DFT results

ZrTa2Si6 (space group C222) (-2.4% biaxial strain in the (010) plane, other dimensions held) was studied in r²SCAN, where its electronic DOS in a window of about ±0.2 eV centered on the Fermi energy equals 0.196 states/eV per atom and its half-trace of the in-plane stress tensor (compression negative) equals -12.98 GPa.

Within GFN1-xTB (tight binding), AgBr (space group F-43m) is found to have a G$_{Hill}$ of 5.59 GPa, a Hill Young's modulus E$_{H}$ of 15.99 GPa, a c$_{11}$ of 42.14 GPa, a c$_{12}$ of 35.28 GPa and a c$_{44}$ of 7.77 GPa. Experiment gives AgBr (Fm-3m) a Young's modulus of 25.3 GPa. Experiment gives AgBr (rocksalt, Fm-3m) a shear modulus of 9 GPa.

Within PET-OMat-S (machine-learned potential), GeSiN2O (space group Cm) (-1.5% biaxial strain in the (001) plane) is found to have a total energy per atom referenced to zero strain of 5.103 meV per atom and a half-trace of the in-plane stress tensor (compression negative) of -4.141 GPa.

Within LDA, Ga5Al3As4Sb4 (space group Cm) (+2% uniaxial strain along [100], other dimensions held) is found to have a total energy per atom referenced to zero strain of 3.776 meV per atom and a uniaxial stress (tension positive) of 2.485 GPa.